Computed values

We ran r²SCAN-D4//ωB97X-D3(BJ) on the gas-phase protolysis Ni(CH2CHCH2)Cp + HI → NiCpI + CH3CHCH2 (remark: the same calculation in ωB97M-V missed its lab check on transition metals' reaction enthalpies) and found that its Δ_rH(298 K) is -57.6 kJ mol⁻¹.
We ran r²SCAN-D4//PBE0-D3(BJ) on the gas-phase reaction SiCl3CH2CHCH2 → SiCl3CHCHCH2 + H (remark: not checked against measurements) and found that its Δ_rH(298 K) is 332.2 kJ mol⁻¹.
We ran ωB97M-V//PBE0-D3(BJ) on the gas-phase reaction GeMe3(OtBu) → GeMe3(OH) + Me2C=CH2 (remark: not checked against measurements) and found that its ΔH_rxn at 298 K is 58.0 kJ mol⁻¹, its reaction Gibbs free energy at 298 K and 1 bar is 1 kJ mol⁻¹, its reaction Gibbs free energy at 500 K and 1 bar is -39 kJ mol⁻¹ and its reaction Gibbs free energy at 700 K and 1 bar is -78 kJ mol⁻¹.
We ran RPBE//PBE0-D3(BJ) on the gas-phase reaction CH3NNH → CH3 + NHN and found that its Δ_rH(298 K) is 186.7 kJ mol⁻¹.
We ran PBE0-D3(BJ)//ωB97X-D3(BJ) on the protonolysis reaction GeH4(g) + CH3OH(g) → GeH3OCH3(g) + H2(g) and found that its Δ_rH(298 K) is -6.4 kJ mol⁻¹.
We ran ωB97M-V//ωB97X-D3(BJ) on the gas-phase ligand exchange HfF4 + BH3 → HfHF3 + BH2F (remark: not checked against measurements) and found that its Δ_rH(298 K) is 62.4 kJ mol⁻¹, its ΔG of reaction at 100 °C and 1 bar is 53.2 kJ mol⁻¹, its ΔG of reaction at 200 °C and 1 bar is 50.9 kJ mol⁻¹, its ΔG of reaction at 300 °C and 1 bar is 48.6 kJ mol⁻¹ and its ΔG of reaction at 400 °C and 1 bar is 46.4 kJ mol⁻¹.
We ran PW6B95-D3(BJ)//ωB97X-D3(BJ) on the gas-phase reaction between AlH(CH3)2 and SiH2 yielding the insertion product Al(SiH3)(CH3)2 and found that its Δ_rH(298 K) is -235.8 kJ mol⁻¹.
When the gas-phase reaction between NbI5 and SiH2 yielding the insertion product Nb(SiH2I)I4 is calculated with PBE0-D3(BJ)//ωB97X-D3(BJ) (remark: the same calculation in ωB97M-V missed its lab check on transition metals' reaction enthalpies; the bond is only partly broken in the product), the Δ_rH(298 K) is -260.4 kJ mol⁻¹.
When the vapor-phase conversion of GeH4 and AlCl3 into GeH3Cl and AlHCl2 by exchange of ligands is calculated with ωB97M-V//ωB97X-D3(BJ) (remark: not checked against measurements), the Δ_rH(298 K) is 78.8 kJ mol⁻¹, the ΔG of reaction at 100 °C and 1 bar is 70.5 kJ mol⁻¹, the ΔG of reaction at 200 °C and 1 bar is 68.2 kJ mol⁻¹, the ΔG of reaction at 300 °C and 1 bar is 65.8 kJ mol⁻¹ and the ΔG of reaction at 400 °C and 1 bar is 63.4 kJ mol⁻¹.
We ran PBE0-D3(BJ)//ωB97X-D3(BJ) on the protonolysis reaction WF6(g) + HCOOH(g) → W(HCOO)F5(g) + HF(g) (remark: the same calculation in ωB97M-V missed its lab check on transition metals' reaction enthalpies) and found that its Δ_rH(298 K) is 48.0 kJ mol⁻¹.
We ran ωB97M(2)//PBE0-D3(BJ) on the gas-phase reaction Zn(N(CH3)2)(C2H5) → Zn(N(CH3)2) + C2H5 (remark: not checked against measurements) and found that its Δ_rH(298 K) is 297.4 kJ mol⁻¹.
We ran PBE0-D3(BJ) on the gas-phase reaction NbBr5 → NbBr4 + Br (remark: not checked against measurements) and found that its Δ_rH(298 K) is 210.6 kJ mol⁻¹ and its entropy of reaction at 298 K and 1 bar is 145 J/(mol K).
We ran ωB97M-V//PBE0-D3(BJ) on the gas-phase reaction In(NEt2) → InH + EtN=CHMe (remark: not checked against measurements) and found that its ΔH_rxn at 298 K is 125.1 kJ mol⁻¹, its reaction Gibbs free energy at 298 K and 1 bar is 77 kJ mol⁻¹, its reaction Gibbs free energy at 500 K and 1 bar is 43 kJ mol⁻¹ and its reaction Gibbs free energy at 700 K and 1 bar is 10 kJ mol⁻¹.
We ran PBE0-D3(BJ)//ωB97X-D3(BJ) on the vapor-phase conversion of PtF6 and Si2H6 into PtHF5 and SiH3SiH2F by exchange of ligands (remark: not checked against measurements; a species has a lower, rearranged form; strong spin-orbit coupling is left out) and found that its Δ_rH(298 K) is -209.6 kJ mol⁻¹.
We ran r²SCAN-D4//PBE0-D3(BJ) on the gas-phase reaction GaCl2(NEtMe) → GaHCl2 + MeN=CHMe (remark: not checked against measurements) and found that its ΔH_rxn at 298 K is 110.4 kJ mol⁻¹.
When the gas-phase reaction between MoOF4 and SiF2 yielding the insertion product MoO(SiF3)F3 is calculated with PBE0-D3(BJ)//ωB97X-D3(BJ) (remark: the same calculation in ωB97M-V missed its lab check on transition metals' reaction enthalpies), the Δ_rH(298 K) is -180.7 kJ mol⁻¹.
We ran r²SCAN-D4//PBE0-D3(BJ) on the gas-phase reaction BH2N(CH3)2 → BH2N(CH2)(CH3) + H (remark: not checked against measurements) and found that its Δ_rH(298 K) is 369.0 kJ mol⁻¹.
We ran ωB97M-V//PBE0-D3(BJ) on the gas-phase reaction NbH3Cp2 → NbH2(cyclo[CCHCHCHCH])Cp + H2 (remark: not checked against measurements) and found that its Δ_rH(298 K) is 264.7 kJ mol⁻¹.
We ran PBE0-D3(BJ)//ωB97X-D3(BJ) on the gas-phase oxidative addition RhCp(CO) + CH3CH2I → Rh(C2H5)CpI(CO) (remark: the same calculation in ωB97M-V missed its lab check on transition metals' reaction enthalpies) and found that its Δ_rH(298 K) is -194.7 kJ mol⁻¹.
When the vapor-phase conversion of SiCl(CH3)3 and AlCl3 into SiCl2(CH3)2 and Al(CH3)Cl2 by exchange of ligands is calculated with ωB97M-V//ωB97X-D3(BJ) (remark: not checked against measurements), the Δ_rH(298 K) is 37.5 kJ mol⁻¹, the ΔG of reaction at 100 °C and 1 bar is 30.1 kJ mol⁻¹, the ΔG of reaction at 200 °C and 1 bar is 28.4 kJ mol⁻¹, the ΔG of reaction at 300 °C and 1 bar is 26.8 kJ mol⁻¹ and the ΔG of reaction at 400 °C and 1 bar is 25.2 kJ mol⁻¹.
When the gas-phase reaction Hf(CH3O)3Cp + SiH3OH → Hf(OSiH3)(CH3O)3 + CpH (second reactant: a molecular model of a lone silanol, in its smallest model; surface modeled: silica) is calculated with ωB97M-V//ωB97X-D3(BJ) (remark: not checked against measurements), the Δ_rH(298 K) is -16.2 kJ mol⁻¹, the ΔG of reaction at 100 °C and 1 bar is -25.0 kJ mol⁻¹, the ΔG of reaction at 200 °C and 1 bar is -26.1 kJ mol⁻¹, the ΔG of reaction at 300 °C and 1 bar is -27.0 kJ mol⁻¹ and the ΔG of reaction at 400 °C and 1 bar is -27.6 kJ mol⁻¹.
When the gas-phase reaction Bi(NEtMe)3 → BiH(NEtMe)2 + MeN=CHMe is calculated with PBE0-D3(BJ) (remark: not checked against measurements), the ΔH_rxn at 298 K is 84.6 kJ mol⁻¹ and the entropy of reaction at 298 K and 1 bar is 189 J/(mol K).
We ran ωB97M-V//ωB97X-D3(BJ) on the gas-phase oxidative addition of SiH2Cl2 to Ni(PF3)3 to form Ni(SiH2Cl)Cl(PF3)3 (remark: this method missed its lab check on transition metals' reaction enthalpies; a species has a lower, rearranged form) and found that its Δ_rH(298 K) is 11.9 kJ mol⁻¹, its ΔG of reaction at 100 °C and 1 bar is 82.8 kJ mol⁻¹, its ΔG of reaction at 200 °C and 1 bar is 102.3 kJ mol⁻¹, its ΔG of reaction at 300 °C and 1 bar is 121.6 kJ mol⁻¹ and its ΔG of reaction at 400 °C and 1 bar is 140.8 kJ mol⁻¹.
When the gas-phase reaction RuO4 + SiH3OH → RuO3(OSiH3)(OH) (second reactant: a molecular model of a lone silanol, in its smallest model; surface modeled: silica) is calculated with CCSD(T)//ωB97X-D3(BJ) (remark: not checked against measurements; a species has a lower, rearranged form), the Δ_rH(298 K) is 92.3 kJ mol⁻¹.